DFT results

clean Ru(0001) surface, reaction Ru(dmbd)(CO)3 → Ru(dmbd)(CO)2* + CO* (Ru(dmbd)(CO)3 = tricarbonyl(2,3-dimethylbutadiene)ruthenium) at a full inhibitor layer of pyridine (bound by pyridine → pyridine*; 2.5 per nm²), 1.57 nm² periodic slab, gas held at 10 Pa by transition-state theory on rev-vdW-DF2//r2SCAN+rVV10 (remark: not checked against measurements; from a constrained structure, not a true saddle; other bonds change too; the inhibitors move aside, over an unknown barrier; the rate leaves out the wait in a deeper state, so may be far too fast; the top may be a constrained point on the way into the layer; with estimated vibrations) -> log10 of the net rate per site in s⁻¹, ignoring competing reactions (150 °C) -18.2, log10 of the net rate per site in s⁻¹, ignoring competing reactions (250 °C) -15.2, log10 of the net rate per site in s⁻¹, ignoring competing reactions (350 °C) -13.1
methyl-functionalized amorphous SiO2 (model of SiOCH) with 2.8 Si-CH3/nm² and 1.4 OH/nm², reaction O-H* + Ta(NtBu)(NMe2)3 → O-Ta(NHtBu)(NMe2)3* (Ta(NtBu)(NMe2)3 = (tert-butylimido)tris(dimethylamido)tantalum), 1.45 nm² periodic slab, gas held at 10 Pa by transition-state theory on HSE06-D3(BJ)//r2SCAN+rVV10 (remark: r2SCAN+rVV10 missed its lab check on sticking probabilities; one patch of a glass that a learned potential made; the product can fall back, so it assumes a further step that takes 1 s; the slab may have a lower form; with estimated vibrations) -> log10 of the net rate per site in s⁻¹, ignoring competing reactions (150 °C) 3.4, log10 of the net rate per site in s⁻¹, ignoring competing reactions (250 °C) 0.4, log10 of the net rate per site in s⁻¹, ignoring competing reactions (350 °C) -2.5, log10 of the net rate per site in s⁻¹, ignoring competing reactions (450 °C) -4.7
bare TiN(100), reaction [C5H7O2]* + MoOCl4 → Cl* + [C5H7O2]MoOCl3* at a full inhibitor layer of acetylacetone (enol) (bound by Hacac → C5H7O2* + ½ H2; 3.4 per nm²), 1.78 nm² cell, gas at 10 Pa by transition-state theory on rev-vdW-DF2//r2SCAN+rVV10 (remark: not checked against measurements; each molecule is taken to wait as the bound ion; from a constrained structure, not a true saddle; in the adsorbed product the ligand only bridges to the surface; its electronic state is in doubt; the adsorbed precursor is ionized, so this holds only at about one per cell; the product can fall back, so it assumes a further step that takes 1 s; the top may be a constrained point on the way into the layer; with estimated vibrations) -> log10 of the net rate per site in s⁻¹, ignoring competing reactions (250 °C) -26.9, log10 of the net rate per site in s⁻¹, ignoring competing reactions (400 °C) -21.3, log10 of the net rate per site in s⁻¹, ignoring competing reactions (550 °C) -18.0
OH- and NH-terminated β-Si3N4(0001) (6.0 OH/nm², 6.0 NH/nm²), reaction O-H* + Mo(NMe2)4 → O-Mo(NMe2)3* + HNMe2 (Mo(NMe2)4 = tetrakis(dimethylamido)molybdenum), 1.50 nm² periodic slab, gas held at 10 Pa by transition-state theory on ωB97M-V//r2SCAN+rVV10 (remark: r2SCAN+rVV10 missed its lab check on sticking probabilities; from a constrained structure, not a true saddle; the slab has a lower form; with estimated vibrations) -> log10 of the net rate per site in s⁻¹, ignoring competing reactions (150 °C) -0.1, log10 of the net rate per site in s⁻¹, ignoring competing reactions (250 °C) -0.8, log10 of the net rate per site in s⁻¹, ignoring competing reactions (350 °C) -1.3, log10 of the net rate per site in s⁻¹, ignoring competing reactions (450 °C) -1.7
clean Cu(111) surface, reaction [C2H3O2]* + HfCp(NMe2)3 → NMe2* + [C2H3O2]Hf(C5H5)(NMe2)2* (HfCp(NMe2)3 = (cyclopentadienyl)tris(dimethylamido)hafnium) at a full inhibitor layer of acetic acid (bound by AcOH → C2H3O2* + ½ H2; 6.7 per nm²), 1.48 nm² periodic slab, gas held at 10 Pa by transition-state theory on optB88-vdW//r2SCAN+rVV10 (remark: not checked against measurements; a surface atom is drawn up, over an unknown barrier; from a constrained structure, not a true saddle; the final products' energy is unknown; with estimated vibrations) -> log10 of the net rate per site in s⁻¹, ignoring competing reactions (150 °C) -21.5, log10 of the net rate per site in s⁻¹, ignoring competing reactions (250 °C) -17.9, log10 of the net rate per site in s⁻¹, ignoring competing reactions (350 °C) -15.4
amorphous Al2O3 surface bearing 7.2 OH groups per nm², reaction OH* + tBuCOOH → O2CtBu* + H2O (tBuCOOH = pivalic acid), 1.11 nm² periodic slab, gas held at 10 Pa by transition-state theory on ωB97M-V//r2SCAN+rVV10 (remark: r2SCAN+rVV10 missed its lab check on sticking probabilities; includes a surface proton's move; one patch of a glass that a learned potential made; other bonds change too; the slab has a lower form; with estimated vibrations) -> log10 of the net rate per site in s⁻¹, ignoring competing reactions (150 °C) 2.3, log10 of the net rate per site in s⁻¹, ignoring competing reactions (250 °C) 4.2, log10 of the net rate per site in s⁻¹, ignoring competing reactions (350 °C) 4.1, log10 of the net rate per site in s⁻¹, ignoring competing reactions (450 °C) 3.9
clean W(110) surface, reaction TaCl5 → TaCl4* + Cl*, 1.13 nm² periodic slab, gas held at 10 Pa by transition-state theory on r2SCAN+rVV10 (remark: this method missed its lab check on sticking probabilities; an upper limit; no saddle was found) -> log10 of the net rate per site in s⁻¹, ignoring competing reactions (150 °C) 4.1, log10 of the net rate per site in s⁻¹, ignoring competing reactions (250 °C) 4.1, log10 of the net rate per site in s⁻¹, ignoring competing reactions (350 °C) 4.0, log10 of the net rate per site in s⁻¹, ignoring competing reactions (450 °C) 4.0
amorphous HfO2 with 6.7 OH per nm², reaction O-H* + benzaldehyde → O-(benzaldehyde·H)*, 1.19 nm² cell, gas at 10 Pa by transition-state theory on HSE06-D3(BJ)//r2SCAN+rVV10 (remark: r2SCAN+rVV10 missed its lab check on sticking probabilities; one patch of a glass that a learned potential made; the product can fall back, so it assumes a further step that takes 1 s; with estimated vibrations) -> log10 of the net rate per site in s⁻¹, ignoring competing reactions (150 °C) -8.1, log10 of the net rate per site in s⁻¹, ignoring competing reactions (250 °C) -7.6, log10 of the net rate per site in s⁻¹, ignoring competing reactions (350 °C) -8.7, log10 of the net rate per site in s⁻¹, ignoring competing reactions (450 °C) -9.5